DFT results

Ta3NbSe2 (space group P4mm) / r2SCAN+D4 / theoretical density: 11.52 g/cm^3 / energy above the convex hull of competing phases: 9 meV/atom / electronic density of states at the Fermi level N(E_F): 0.60 per eV per atom
rhombohedral As2Te2S (space group R-3m, No. 166) / an optimally tuned hybrid (PBE-based) / SR exact-exchange weight from optimal tuning: 17.2 % / quadratic spread of the Wannier function used to tune the functional: 4.74 Å²
chalcopyrite AGSe (space group I-42d, No. 122) / r2SCAN meta-GGA / theoretical density: 5.60 g/cm^3 / energy above the convex hull of competing phases: -40 meV/atom / cohesive energy: 3.23 eV atom⁻¹ [experiment: density 5.84 g/cm³ (chalcopyrite, X-ray), cohesive energy 3.651 eV per atom (mass spectrometry)]
MnB2O4 (space group Pbcn), (010) surface / r2SCAN+U / surface energy σ: 0.6 J/m^2
tetragonal Hf2TcSi2 (space group P4/mbm, No. 127) / r2SCAN meta-GGA (remark: the magnetic order is undecided) / net spin moment: 0.1 μB/atom
monoclinic Cu2CdSiSe2S2 (space group C2, No. 5) / r2SCAN+rVV10 / heat of formation: -0.5 eV atom⁻¹
monoclinic Gd4CCl5 (space group C2/m, No. 12) / r2SCAN meta-GGA (remark: the magnetic order is undecided) / highest magnetic moment on any atom: 7.02 Bohr magnetons / spontaneous magnetization: 0.72 T / magnitude of the spin polarization at the Fermi level: 49 % / lowest energy among non-FM spin configurations, referenced to FM: -2 meV per magnetic atom
tetragonal ThMo2Ge2C(103) surface (space group P4/mmm, No. 123) / r2SCAN+rVV10 / surface energy σ: 1.9 J/m^2
monoclinic Bi4Sb3Te (space group Pm, No. 6) / r2SCAN+rVV10 / heat of formation: 0.0 eV atom⁻¹
rhombohedral YbMo6S8 (space group R-3, No. 148) / r2SCAN meta-GGA / bulk modulus B: 76 GPa
monoclinic Au2TlBi2 (space group C2/m, No. 12) / r2SCAN meta-GGA / average formation energy E_f for a vacancy set: 0.76 eV
cubic Y3ZrO(221) surface (space group Pm-3m, No. 221) / r2SCAN+rVV10 / surface energy σ: 1.4 J/m^2
monoclinic InV3O9 (space group C2/c, No. 15) / r2SCAN meta-GGA / theoretical density: 3.14 g/cm^3 / energy above the convex hull of competing phases: 2 meV/atom / cohesive energy: 5.61 eV atom⁻¹
TiNb5C6 (space group C2/m) / DFT-LDA / heat of formation: -0.7 eV atom⁻¹
V3GeN (space group Cmcm), neutral N vacancy / DFT (PBEsol) / change in net magnetic moment per vacancy: 0.00 Bohr magnetons
tetragonal HfZr4N4(001) surface (space group I4/m, No. 87), sites: 1 / RPA, on RPBE's structures / ΔE_H* (RPA): -0.55 eV